Computed values

Ru substituting for Si at the (211) twin boundary in C11b WSi2, one solute atom per 0.85 nm² by DFT-PBEsol (remark: not checked against measurements; the solute relaxes over 1 Å off that site) -> energy of the solute at its most stable segregation site minus that on a substitutional site in bulk WSi2 -2.60 eV